DFT results

- wurtzite GaN in P63mc, arsenic replacing gallium, charge +1, spin 1/2, about C3v symmetry, nucleus: Ga with 4 N at 1.93 to 2.01 Å, 3.86 Å from the atom with the most spin, mean of 6 alike: DD-PBE0 on HSE06 geometries (remark: this charge is never the stable one) ⁶⁹Ga quadrupolar coupling constant CQ 18.2 MHz, ∫(ρ↑ − ρ↓) dV over the atom's Voronoi cell 0.001 electrons